Calculated properties

An O atom (of a hydroxyl; neighbours Zn at 2.03 Å (which has 4 O), Zn at 2.11 Å (3 O), Zn at 2.16 Å (4 O); H at 0.969 Å; 0.97 Å from the defect) at interstitial H (charge -1; as a hydroxyl; nearest metals Zn at 2.4 Å, Zn at 2.4 Å, Zn at 2.7 Å, Zn at 2.8 Å and Zn at 2.9 Å) in amorphous In-Zn oxide (In:Zn = 1:3) was studied in LAK ΔSCF on r²SCAN geometries (remark: a learned potential made the glass; it may ionize in a larger cell; metals trap two of the electrons, and in HSE06 such forms are almost never as stable as charge +1; includes a lasting rearrangement of the glass; without the cell's charged background, about 0.2 eV higher per unit of positive charge), where its XPS chemical shift ΔE_b of the O 1s level relative to its mean in the defect-free film equals 1.61 eV.
A C interstitial defect (C_i) in metallic silver (Fm-3m) (most stable site, C next to 6 Ag) was studied in r²SCAN, where its QTAIM atomic charge q(C) equals -0.69 e and its Bader atomic volume of carbon equals 9.2 Å³.
Within ωB97M-V//ωB97X-D3(BJ), the gas-phase oxidative addition of H2O to the rhodium complex Rh(hfac)(CO), yielding RhH(hfac)(OH)(CO) (hfac: hexafluoroacetylacetonate) (remark: this method missed its lab check on transition metals' reaction enthalpies; a species has a lower, rearranged form) is found to have a molar reaction enthalpy Δ_rH at T = 298 K of -21.4 kJ mol⁻¹, a reaction free energy ΔG at 100 °C and 1 bar of 36.0 kJ mol⁻¹, a reaction free energy ΔG at 200 °C and 1 bar of 51.5 kJ mol⁻¹, a reaction free energy ΔG at 300 °C and 1 bar of 66.8 kJ mol⁻¹ and a reaction free energy ΔG at 400 °C and 1 bar of 81.9 kJ mol⁻¹.
Within RPBE on r²SCAN geometries, vacancy-mediated Ir diffusion in tungsten silicide (I4/mmm) (starting from Ir on Si's site and a vacancy of Si, whose lowest pair has Ir moved to W's site) (remark: the same calculation in r2SCAN missed its lab check; may not be converged with the cell's size; an upper bound; sensitive to the numerical settings) is found to have an activation energy of diffusion at a fixed vacancy concentration of 0.31 eV.
Within LAK on r²SCAN geometries, a Zn atom (bonded to 4 O and 1 H; to 4 O without the defect; 2.16 Å from the defect) at interstitial H (charge -1; as H on metal; nearest metals In at 1.8 Å, In at 2.1 Å, Zn at 2.2 Å, Zn at 2.4 Å and Zn at 3.2 Å) in amorphous multicomponent oxide with In, Ga and Zn cations in a mole ratio of 1:1:4 (remark: such values missed their lab check; a learned potential made the glass; usually not the lowest form at this charge) is found to have a QCC C_Q for Zn-67 of 24.2 MHz.
The Ti-O pair (Ti_Hf–O_i) in hafnium(IV) oxide (Pca21) (charge +1, spin 1/2, about C1 symmetry, nucleus: O with 3 Hf at 2.05 to 2.13 Å and 1 Ti at 2.70 Å, 2.52 Å from the atom with the most spin) was studied in r²SCAN on HSE06 geometries (remark: this charge is never the stable one; the electron may be partly the host's own; in a test radical the isotropic part was over 25% off the all-electron value), where its a_iso(¹⁷O) equals -9.79 MHz and its ¹⁷O dipolar hyperfine coupling T (A∥ = a_iso + 2T) equals -5.50 MHz.
Within RPBE on rescaled r²SCAN geometries, one oxygen atom introduced into the amorphous Ta4N5 structure (in one cell, at the most stable site, with nearby atoms Ta 2.13, Ta 2.15, Ta 2.25, Ta 2.33, N 2.44 Å away, without zero-point energy) (remark: not checked against measurements; a most stable site has a host atom moved to another place, and a lower one may have been missed; a learned potential made the glass) is found to have a solution energy E_sol at the lowest-energy site (per atom, referenced to triplet O2 gas) of -3.79 eV.
The removal of one surface atom as Pd(g) on clean Pd(100) surface (1.21 nm² cell) was studied in r²SCAN+rVV10 (remark: not checked against measurements; an upper bound; its electronic state is in doubt; r2SCAN+rVV10's magnetism here may be an artefact), where its E_rem, lowest value among the sites found, any ligands sourced from the surface equals 5.07 eV.
An O atom (bonded to 3 Ga; 3.33 Å from the defect) at interstitial H (charge -1; as a hydroxyl; nearest metals Ga at 2.4 Å, Zn at 2.7 Å, Ga at 2.8 Å, Ga at 3.0 Å and Ga at 3.0 Å) in amorphous gallium zinc oxide with an atomic Ga:Zn ratio of 2:1 was studied in HSE06 on r²SCAN geometries (remark: such values missed their lab check; a learned potential made the glass; metals trap two of the electrons), where its ¹⁷O NMR quadrupolar coupling parameter C_Q equals 5.06 MHz.
Within GGA-PBEsol, Ni3Al (Pm-3m) (L12 structure, in tension along [100], other stresses relaxed) is found to have an elastic modulus E in the small-strain limit of 145 GPa.
Fe on Ti's site in rhombohedral BaTiO3 (R3m) was studied in r²SCAN, where its Bader charge of the Fe atom in charge state +3 equals 1.97 e, its Bader charge of the Fe atom in charge state +2 equals 1.94 e, its Bader charge of the Fe atom in charge state +1 equals 1.92 e, its Bader charge of the Fe atom in charge state -1 equals 1.84 e and its Bader charge of the Fe atom in charge state -2 equals 1.54 e.
Si on Hf's site near the interface of Hf0.5Zr0.5O2/SiO2 on Si(001) (0.8 Å into the amorphous SiO2 from interface 2, the first interface of SiO2 with Hf0.5Zr0.5O2, at a site bonded to 5 O) was studied in r²SCAN (remark: one site in one model; includes a wider rearrangement of the stack; not converged with the cell's size; the same calculation in HSE06 missed its lab check), where its effective correlation energy U_eff at charge state -1 equals -1.34 eV.
a Ga dangling bond (backed by two As and one O) with added F near the interface of Al2O3 on Ga-terminated GaAs(001) (0.7 Å into the GaAs from interface 1, the upper cation-terminated (001) face of GaAs against Al2O3) was studied in r²SCAN (remark: one site in one model; shallow levels aren't counted; a lower structure may be missing; the passivant also bonds to other atoms), where its defect charge q stable over the whole GaAs bandgap equals 0.00 e.
the Zn(C2H5)(acac) surface species on the (111) facet of Pt (acac: acetylacetonate) was studied in rev-vdW-DF2 (remark: a bond is so stretched that an adsorbate may be little more than its pieces; a pose with a barely broken bond is lower; some starts fell apart, so it may be short-lived), where its d_min(Zn–Pt), adsorbate Zn to surface Pt equals 2.47 Å, its d_min(C–Pt), adsorbate C to surface Pt equals 2.12 Å, its d_min(O–Pt), adsorbate O to surface Pt equals 2.21 Å, its maximum C–C bond distance in the adsorbate equals 1.52 Å, its maximum Zn-O bond length within the adsorbate equals 2.10 Å and its maximum C-O bond length within the adsorbate equals 1.37 Å.
Within HSE, Sc on Si's site next to Si on C's site in 4H-SiC (P63mc) (in its lowest form at each charge) (remark: not checked against measurements) is found to have a lowest principal value of the force dipole tensor at defect charge q = +3, Fermi level at the top of the valence band (positive when it dilates the crystal) of 3.4 eV, an intermediate principal double-force moment of the defect (elastic dipole, positive = expansive), charge +3, Fermi level at the top of the valence band of 18.5 eV and a largest principal value of the elastic dipole tensor in charge state +3 with the Fermi level at the VBM (positive for lattice expansion) of 24.2 eV.
Within r²SCAN+rVV10//rev-vdW-DF2, the reaction SiH2I2* → SiHI2* + H* on Si-terminated IrSi(011) (axes b < a < c) precovered with 5.1 F per nm² (1.57 nm² cell) (remark: the same calculation in rev-vdW-DF2 missed its lab check on clean surfaces' barriers; it may split as it lands; the saddle is mainly another motion than the bond's breaking) is found to have an E_a from the adsorbed reactant of 0.07 eV.
Within HSE, Ti on Hf's site near the interface of monoclinic HfO2(001) on amorphous SiO2 (0.8 Å into the monoclinic HfO2 from interface 2, at a site bonded to 7 O) (remark: one site in one model; one charge is only metastable; a lower electronic state wasn't relaxed; this method missed its lab check) is found to have an E(-1/-2) − E_v, m-HfO2 of 6.37 eV, a depth of the -1/-2 charge transition level (CTL) below the CB edge of monoclinic HfO2 of -0.69 eV, a Fermi level above the amorphous SiO2 VBM at which charge states -1 and -2 have equal formation energy of 6.99 eV and a (-1/-2) charge transition level below the CBM of amorphous SiO2 of 0.49 eV.
An O atom (bonded to 1 In and 2 Ga at 1.81 to 2.20 Å) (the lower in coupling of 2 such) in amorphous indium gallium oxide with an atomic In:Ga ratio of 1:2 (defect-free, quenched sample 6) was studied in HSE06 on r²SCAN geometries (remark: such values missed their lab check; a learned potential made the glass), where its ¹⁷O NMR quadrupolar coupling parameter C_Q equals 5.25 MHz.
Within HSE06 ΔSCF on r²SCAN geometries, an In atom (with a share of the trapped electrons; neighbours O at 2.09, 2.15, 2.21 and 2.34 Å; nearest metal Zn at 2.93 Å; 2.01 Å from the defect) at an O vacancy (charge 0; the missing O was bonded to 4 In; nearest metals In at 2.0 Å, In at 2.0 Å, In at 2.5 Å, In at 2.6 Å and In at 3.3 Å) in amorphous indium zinc oxide with an atomic In:Zn ratio of 2:1 (remark: not checked against measurements; a learned potential made the glass; it may ionize in a larger cell; includes a lasting rearrangement of the glass) is found to have a XPS chemical shift ΔE_b of the In 3d level relative to its mean in the defect-free film of -0.89 eV.
Within rev-vdW-DF2, H2* on Al/Rh-terminated RhAl(110) precovered with 4.9 I*/nm² (1.01 nm² cell) (remark: a rough estimate, and no saddle) is found to have an energy required to push the molecule through the adsorbed layer, relative to the gas of 0.37 eV.
Within PBEsol ΔSCF on r²SCAN+rVV10 geometries, a Co atom (in C6H5CoO; bonded to 6 C, and to 4 Cu of the surface) of the adsorbed product of the step CoCp(CO)2 → Co(C5H5)(CO)* + CO* on clean Cu(110) surface (coverage 0.93 per nm²) (remark: not checked against measurements; the product may have lower forms; less sure for a transition metal in a compound) is found to have a core-level Co 2p3/2 binding-energy shift (relative to Co bonded to 7 C in gaseous CoCp(CO)2, after adding the adsorbate-free surface's work function) of -3.39 eV.
Within PBE0-D3(BJ)//ωB97X-D3(BJ), gaseous W(CO)5(NH3) (name: amminepentacarbonyltungsten) (remark: not checked against measurements) is found to have an adiabatic electron affinity (optimised anion fragmented but still loosely held together) of 1.01 eV and a vertical photodetachment energy of the anion (loosely associated fragments) of 2.40 eV.
Within PBEsol + non-self-consistent spin-orbit coupling on rescaled r²SCAN geometries, a freestanding 1.17 nm (001) film of tantalum monoarsenide (I41md) (8 atomic layers, unlike faces with the top one Ta-terminated, with 8.4 F atoms/nm² adsorbed in an ordered layer on the top face, 300 K, current along the less conductive in-plane <100> axis) (remark: not checked against measurements) is found to have a Sharvin conductance per unit width of 4.18 G₀/nm, a ballistic conductance per unit cross-sectional area of 0.278 ×10¹⁵ S/m², a per-area ballistic conductance ratio (G/A)/(G/A)_bulk of 8.43 and a conductivity ratio σ/σ_bulk assuming equal, constant relaxation times of 6.98.
Within r²SCAN on HSE06 geometries, the C–vacancy pair (CGe–VGe) in germanium (at the measured lattice, charge -2, spin 1, about Cs symmetry, nucleus: Ge with 4 Ge at 2.46 to 2.51 Å, 4.92 Å from the atom with the most spin, mean of 2 alike) is found to have a ∫(ρ↑ − ρ↓) dV over the atom's Voronoi cell of 0.022 electrons.
Within r²SCAN, interstitial C in PtAl2 (Fm-3m) (most stable site, C takes a site of Pt and pushes that atom out, C next to 5 Al, host Pt displaced off the lattice sites) is found to have a QTAIM atomic charge q(C) of -2.86 e and a Bader atomic volume of carbon of 21.9 Å³.
Within r²SCAN, an O atom (bonded to 2 Ga and 1 Zn; 3.11 Å from the defect) at interstitial H (charge +1; as a hydroxyl; nearest metals Zn at 2.4 Å, Zn at 2.4 Å, Zn at 2.6 Å, Ga at 2.7 Å and Zn at 2.7 Å) in amorphous Ga-Zn oxide (Ga:Zn = 1:1) (remark: not checked against measurements; a learned potential made the glass; includes a lasting rearrangement of the glass; without the cell's charged background, about 0.2 eV higher per unit of positive charge; with the core hole its sign may differ) is found to have an initial-state O 1s core-level shift (CLS) from the mean O binding energy in the defect-free film of -0.26 eV and an initial-state O 1s core-level binding energy shift relative to the same atom in the defect-free structure of -0.06 eV.
Within harmonic transition-state theory on RPBE//rev-vdW-DF2, the reaction cyclo[CH(SiCl2)CHCHCHCH]* → cyclo[CH(SiCl)CHCHCHCH]* + Cl* on Si-terminated Mo5Si3(110) (remark: the barrier may be too low, as DFT didn't follow the whole path) is found to have a log10 k_fwd (s⁻¹) at 200 °C of 9.1, a log10 k_fwd (s⁻¹) at 300 °C of 9.8, a log10 k_fwd (s⁻¹) at 400 °C of 10.2 and a log10 of the reverse reaction rate per site in s⁻¹ at unit coverages and 300 °C of 5.7.
Within transition-state theory on r²SCAN+rVV10, one Ta adatom on strained Mo(110) (ε_xx = ε_yy = +3%) (remark: not checked against measurements) is found to have a jump rate per path along the easiest diffusion direction at 25 °C of 240 s⁻¹, a jump rate per path along the easiest diffusion direction at 100 °C of 22000 s⁻¹, a jump rate per path along the easiest diffusion direction at 250 °C of 3.8e+06 s⁻¹ and a jump rate per path along the easiest diffusion direction at 400 °C of 6.5e+07 s⁻¹.
An O atom (bonded to 2 Ga and 1 Zn; 3.03 Å from the defect) at interstitial H (charge -1; as a hydroxyl; nearest metals Zn at 2.3 Å, Zn at 2.4 Å, In at 3.0 Å, Ga at 3.0 Å and In at 3.0 Å) in amorphous phase of InGaZnO4 (270 K/ps quench) was studied in r²SCAN (remark: such values missed their lab check; a learned potential made the glass; metals trap two of the electrons, and in HSE06 such forms are almost never as stable as charge +1), where its ¹⁷O NMR quadrupolar coupling parameter C_Q equals 4.77 MHz and its quadrupolar asymmetry equals 0.46.
Al(CH3)I* → Al(CH3)* + I* on the Al-terminated D0₂₃ ZrAl3(110) surface was studied in rev-vdW-DF2 (remark: this method puts whole depositions too far uphill), where its energy change of the surface reaction, each species adsorbed on its own equals -0.19 eV.
the reaction Rh(acac)(CO)2* → Rh(acac)(CO)* + CO* on Rh(211) precovered with 1.7 acac per nm² (1.78 nm² cell, acac: acetylacetonate) was studied in optB88-vdW//rev-vdW-DF2 (remark: the same calculation in rev-vdW-DF2 missed its lab check on clean surfaces' barriers; any barrier to entering the layer is left out), where its TS energy vs. gas-phase reactant equals -2.71 eV.
MoO2Cl2 adsorbed on bare IrO2(110) (coverage 0.83 per nm², intact) was studied in r²SCAN+rVV10 (remark: the thin slab distorts; at best metastable, as a reacted form is lower in r2SCAN+rVV10), where its distortion energy of the surface on adsorption equals 0.22 eV, its E(adsorbate in adsorbed geometry) − E(relaxed free adsorbate) equals 0.21 eV, its interaction energy of the strained adsorbate and surface in the distortion/interaction analysis equals -3.35 eV, its nonlocal correlation contribution to the adsorption energy (dispersion) equals -0.50 eV, its zero-point vibrational energy difference upon adsorption equals 0.03 eV and its maximum adsorbate vibrational wavenumber (harmonic approximation) equals 870 cm⁻¹.